Computed values

- monoclinic aluminum niobate: DFT (PBEsol) mean bond length at the Nb site for 6-fold coordination 2.012 Å
- monoclinic AgCu₄Ni (010) in Cm, 3.7 Å thick layer: DFT (PBE) mean nearest-neighbor separation 2.486 Å, height difference between the highest and lowest nuclei in the film 2.452 Å, shortest interatomic distance d_min 2.424 Å
- rhombohedral AlCOSc in R3̄m, P on the C site, on 1 of 8 sublattice sites: DFT (r2SCAN) (remark: doubtful) energy of substitution 0.35 eV
- monoclinic SSe₅Zn₆ in Cm: DFT (PBE) wavenumber of the lowest-lying optical phonon at the Brillouin zone centre (negative if imaginary) 54.88 1/cm